[SevenNet-0+D3(BJ) (machine-learned potential)] HfPtO4 (space group No. 12): mean atomic volume = 13 Å³ per atom
[BEEF-vdW] Ba2LuBiO6 (space group No. 148): mean atomic volume = 16 Å³ per atom